DFT results

* La5ON4 (I4/m): r2SCAN+rVV10 crystallographic density Dx 7.02 g/cm3, formation energy with respect to competing phases 1 meV atom⁻¹, energy of cohesion 6.27 eV/atom, DOS at EF 0.18 per eV per atom
* calcium tetrafluoroborate (#62): hybrid DFT (HSE06) theoretical direct gap Eg^dir 10.61 eV
* rhodium palladium zinc telluride (Rh4Pd4Zn6Te) (#107): DFT (r2SCAN) crystallographic density Dx 10.23 g/cm3, energy of cohesion 3.75 eV/atom, DOS at EF 0.246 per eV per atom
* scandium oxide (Sc5O7) (#12): DFT (r2SCAN) modulus of elasticity in shear 94 GPa, Young's modulus E 242 GPa
* mercury tungsten selenide (HgWSe2) (#194), (0001) surface: r2SCAN+rVV10 specific surface energy 0.2 J/m^2
* ordered Mg0.2Zn0.8S (#31): DFT (r2SCAN) theoretical electronic band gap 2.8 eV
* ZnTl2B2O5 (#1): DFT (r2SCAN) formation energy -1.9 eV/atom
* KMn8O16 (P1): r2SCAN+U (remark: the magnetic order is undecided) magnetic moment per atom 0.3 Bohr magnetons per atom
* calcium pyroarsenate (#92): DFT (r2SCAN) modulus of elasticity in shear 43 GPa, Young's modulus E 111 GPa
* indium aluminum nitride (In2AlN3) (#119), neutral point defect V_N: r2SCAN+rVV10 change in total supercell magnetisation on introducing a vacancy 0.00 μB
* lanthanum nickel thorium telluride (La4Ni2ThTe8) (#82): r2SCAN+rVV10 magnetic moment per atom 0.0 Bohr magnetons per atom
* SrY2Te4 (I-42d): r2SCAN+rVV10 formation energy -1.7 eV/atom